formula	symmetry	theory	remark	highest optical phonon frequency at Γ [cm⁻¹]
MgZn4Se3Te2	R3m	GGA-PBEsol	without LO-TO splitting	310
BaHfBi2	R-3m	rev-vdW-DF2	without LO-TO splitting	118